{"compound": "Ru2NiCu5", "space_group": "C2/m", "system": "at 10 gigapascals", "method": "PBEsol", "DOS within ~0.2 eV of E_F [states/eV per atom]": 0.805}
{"compound": "U2NBiSe2", "space_group": "P-4m2", "method": "PBEsol", "DOS within ~0.2 eV of E_F [states/eV per atom]": 1.948, "degree of spin polarisation around E_F [%]": 80.41, "largest local magnetic moment (spin contribution) [Bohr magnetons]": 2.066}